DFT results

Q: What does PBEsol (partly with r2SCAN force constants) + T-matrix and Boltzmann transport give for sodium incorporated on the carbon sublattice (Na_C) in 3C-carborundum (off-centre Na configuration with q = +3, phonon–electron scattering omitted) (remark: the same calculation in r2SCAN missed its lab check on dopants that give free carriers; the defect's scattering is probably a little low; from a small supercell, whose images affect the defect strongly; rough, as a distortion around the defect is nearly unstable)?
A: The defect concentration for a 10% reduction in lattice thermal conductivity at 300 K is 2.7e+18 cm⁻³ and the defect concentration for a 50% reduction in lattice thermal conductivity at 300 K is 3.6e+19 cm⁻³.